DFT results

* hydroxylated Al2O3(0001) of the α phase, with 15.3 bridging OH groups per nm², reaction O-H* + O-In(OH)2* → (O)2In(OH)* + H2O (condensation; following O-H* + InMe3 → O-InMe2* + CH4 and then O-InMe2* + H2O → O-InMe(OH)* + CH4 and then O-InMe(OH)* + H2O → O-In(OH)2* + CH4; the grafted In is bonded to one O and two OH of the surface), 1.37 nm² cell: r2SCAN+rVV10 (remark: charges from the smooth valence density) Bader atomic charge on the reacting In centre at the saddle point 1.90 e
* clean (10-10) face of InN, reaction Al(CH3)3(g) → Al(CH3)2* + CH3* (dissociative adsorption; Al(CH3)2 goes to the N atom and CH3 to the In atom) at two top atoms that face each other across a trough (bare In and bare N), 1.61 nm² cell: r2SCAN+rVV10 Bader net atomic charge on the reacting In atom, transition state 1.50 e, Bader net atomic charge on the reacting N atom, transition state -1.78 e, Bader net atomic charge on the reacting Al atom, transition state 2.40 e, Bader net atomic charge on the reacting C atom, transition state -0.59 e
* InAs(110) at zero adsorbate coverage, etch step (*As)2(*AsH)InF → the surface without it + InF(g) (InF leaving; once the site has reacted with 1 HF), 1.57 nm² cell: r2SCAN+rVV10 (remark: it's only for a move to another site; the saddle may be that of another motion) QTAIM charge of the reacting In atom in the transition state 0.95 e